Computed values

compound & theory & remark & energy required to break the bond at T = 0 K [eV] \\
\hline
gas-phase dissociation ZnCl2(PMe3) → ZnCl2 + PMe3 & ωB97M-V//ωB97X-D3(BJ) & not checked against measurements & 1.01 \\